Simulation summary

adatom of H on free-standing monolayer WSe2 (2H) under 2% biaxial tension; HSE06 (remark: the same atoms are lower as another defect; a charge is only barely stable; such values missed their lab check); acceptor ionization energy (0/−) 1.77 eV; (0/−) acceptor level below the conduction band 0.03 eV; CTL (0/-1) w.r.t. vacuum -3.80 eV
rutile SnO2 in P42/mnm, Ru on Sn's site, in its lowest form at each charge; r2SCAN (remark: not checked against measurements); (+/0) donor level above the valence band 0.82 eV; pressure coefficient of the (+1/0) charge transition level with respect to the valence band edge 6 meV/GPa; rate of change with pressure of EC − ET for the (+1/0) level 48 meV/GPa
free-standing 2H-MoSe2 monolayer with Ge at the Se site; dielectric-dependent range-separated hybrid r²SCAN (remark: the defect holds the carrier little better than the perfect sheet does; a charge is only barely stable; such values missed their lab check); (−/2−) double acceptor level above the valence band 2.36 eV; (−/2−) double acceptor level below the conduction band 0.07 eV; CTL (-1/-2) w.r.t. vacuum -3.62 eV
monoclinic HfO2 in P21/c, interstitial B, in its lowest form at each charge; DD-r²SCAN (remark: not checked against measurements); (3+/+) transition level above the valence band 4.35 eV; pressure coefficient of the (+3/+1) charge transition level with respect to the valence band edge -1 meV/GPa; rate of change with pressure of EC − ET for the (+3/+1) level 9 meV/GPa